First-principles data

Sn2PbS2Se in Cmc21, no. 36; LDA; calculated lowest direct bandgap 0.779 eV